Simulation summary

At the r²SCAN ΔSCF level, a Ga atom (with a share of the trapped electrons; neighbours O at 1.91, 1.92 and 1.95 Å; nearest metal Zn at 2.41 Å; 1.73 Å from the defect) at an O vacancy holding one H (charge -1; as H on metal; the missing O was bonded to 2 Ga and 1 Zn; nearest metals Zn at 1.6 Å, Ga at 1.7 Å, Ga at 1.9 Å, Ga at 3.2 Å and Ga at 3.2 Å) in amorphous InGaZnO_x (In/Ga/Zn molar ratio 1/4/1) (remark: not checked against measurements; a learned potential made the glass; metals trap two of the electrons, and in HSE06 such forms are almost never as stable as charge +1; without the cell's charged background, about 0.2 eV higher per unit of positive charge) shows a Ga 2p core-level shift (CLS) from the mean Ga binding energy in the pristine film of -0.44 eV.
According to r2SCAN, a Ga atom (bonded to 4 O; 2.91 Å from the defect) at an O vacancy holding one H (charge -1; as H on metal; the missing O was bonded to 2 In and 1 Ga; nearest metals In at 2.0 Å, Ga at 2.2 Å, In at 2.3 Å, In at 3.4 Å and Ga at 3.6 Å) in amorphous InGaZnO_x (In/Ga/Zn molar ratio 3/1/1) (remark: such values missed their lab check; a learned potential made the glass; metals trap two of the electrons, and in HSE06 such forms are almost never as stable as charge +1) has a NQCC C_Q for Ga-71 of -14.4 MHz and an asymmetry parameter of the nuclear quadrupole interaction of 0.54.